DFT results

r²SCAN predicts that GaAs (F-43m) with 6.25% of the Ga atoms replaced by Hf (1.4×10²¹ cm⁻³) (periodic dopant array, charge state q = 0, cell fixed to the undoped r2SCAN lattice, local symmetry -43m) (remark: not checked against measurements) has a mean nearest-neighbour distance of hafnium of 2.565 Å, an off-centre displacement of hafnium of 0.00 Å, a magnetic moment per dopant atom of 0.91 μB and an average bond length of the replaced host atom before doping of 2.454 Å.